First-principles data

crystal  space group  method  result
NaBrF6  C2/m  r2SCAN+rVV10  layer thickness between outermost nuclei 2.59 Å; layer spacing in the crystal 4.07 Å; shortest contact between layers 2.82 Å
Bi2InTe4  R-3m  r2SCAN+rVV10  layer thickness between outermost nuclei 11.28 Å; layer strain when freed -0.4 %; layer spacing in the crystal 14.32 Å; shortest contact between layers 3.99 Å
AsPoBr  P3m1  r2SCAN+rVV10  layer thickness between outermost nuclei 3.35 Å; layer strain when freed -0.7 %; layer spacing in the crystal 6.20 Å; shortest contact between layers 3.55 Å
TiVTe4  C2/m  r2SCAN+rVV10  layer thickness between outermost nuclei 3.47 Å; layer spacing in the crystal 6.60 Å; shortest contact between layers 3.84 Å
Ba2AuSi  R3m  r2SCAN+rVV10  layer thickness between outermost nuclei 4.18 Å; layer strain when freed 0.9 %; layer spacing in the crystal 8.81 Å; shortest contact between layers 5.19 Å
H2TeO4  P21/c  r2SCAN+rVV10  layer thickness between outermost nuclei 4.10 Å; layer spacing in the crystal 5.21 Å; shortest contact between layers 2.36 Å
Mn2TaTe3  P21/m  r2SCAN+rVV10  layer thickness between outermost nuclei 4.03 Å; layer spacing in the crystal 6.90 Å; shortest contact between layers 3.86 Å
CoPt3Se8  R-3m  r2SCAN+rVV10  layer thickness between outermost nuclei 2.75 Å; layer strain when freed -1.7 %; layer spacing in the crystal 5.53 Å; shortest contact between layers 3.55 Å
AsP  C2/m  r2SCAN+rVV10  layer thickness between outermost nuclei 1.44 Å; layer strain when freed -0.4 %; layer spacing in the crystal 4.63 Å; shortest contact between layers 3.76 Å
Ba2PdAl  R3m  r2SCAN+rVV10  layer thickness between outermost nuclei 4.24 Å; layer strain when freed 2.2 %; layer spacing in the crystal 8.82 Å; shortest contact between layers 5.01 Å
Ba2IrGe  R3m  r2SCAN+rVV10  layer thickness between outermost nuclei 4.11 Å; layer strain when freed 1.6 %; layer spacing in the crystal 8.91 Å; shortest contact between layers 5.21 Å
InOBr  Pmmn  r2SCAN+rVV10  layer thickness between outermost nuclei 5.89 Å; layer strain when freed 0.0 %; layer spacing in the crystal 8.66 Å; shortest contact between layers 3.88 Å
TiNbTe4  P2/m  r2SCAN+rVV10  layer thickness between outermost nuclei 3.56 Å; layer strain when freed 0.0 %; layer spacing in the crystal 6.98 Å; shortest contact between layers 4.01 Å
NaMo2O2Cl6  C2/m  r2SCAN+U+rVV10  layer thickness between outermost nuclei 3.76 Å; layer spacing in the crystal 5.89 Å; shortest contact between layers 3.59 Å
GeB2O5  P1  r2SCAN+rVV10  layer thickness between outermost nuclei 2.16 Å; layer spacing in the crystal 4.20 Å; shortest contact between layers 2.59 Å
MnPSe4  C2/m  r2SCAN+rVV10  layer thickness between outermost nuclei 2.83 Å; layer spacing in the crystal 5.98 Å; shortest contact between layers 3.73 Å
CeHBrCl  P63mc  r2SCAN+rVV10  layer thickness between outermost nuclei 3.72 Å; layer strain when freed 0.0 %; layer spacing in the crystal 6.70 Å; shortest contact between layers 3.78 Å
Fe2VSe3  P21/m  r2SCAN+rVV10  layer thickness between outermost nuclei 3.34 Å; layer strain when freed 0.0 %; layer spacing in the crystal 6.20 Å; shortest contact between layers 3.63 Å
AgTaO(SeO3)2  Cmcm  r2SCAN+rVV10  layer thickness between outermost nuclei 4.49 Å; layer spacing in the crystal 5.34 Å; shortest contact between layers 2.81 Å
GeAs2  Pbam  r2SCAN+rVV10  layer thickness between outermost nuclei 6.00 Å; layer spacing in the crystal 7.50 Å; shortest contact between layers 3.27 Å
GeAsSe  Pnna  r2SCAN+rVV10  layer thickness between outermost nuclei 3.38 Å; layer spacing in the crystal 5.95 Å; shortest contact between layers 3.65 Å
Nb2VS6  C2/m  r2SCAN+rVV10  layer thickness between outermost nuclei 3.04 Å; layer strain when freed 0.0 %; layer spacing in the crystal 6.01 Å; shortest contact between layers 3.61 Å
GaRhSe3  P21/m  r2SCAN+rVV10  layer thickness between outermost nuclei 6.83 Å; layer spacing in the crystal 9.57 Å; shortest contact between layers 3.68 Å
NiAsTe4  P2/m  r2SCAN+rVV10  layer thickness between outermost nuclei 3.27 Å; layer spacing in the crystal 6.15 Å; shortest contact between layers 3.47 Å